First-principles data

Crystal	Symmetry	Functional	Result
Hf2Co3CuAl2	#156	r²SCAN	average QTAIM charge of Hf 1.56 e; average QTAIM charge of Co -1.55 e; average QTAIM charge of Cu -1.35 e; average QTAIM charge of Al 1.43 e
V2CrPd8	#12	r²SCAN	average QTAIM charge of V 1.22 e; average QTAIM charge of Cr 0.98 e; average QTAIM charge of Pd -0.43 e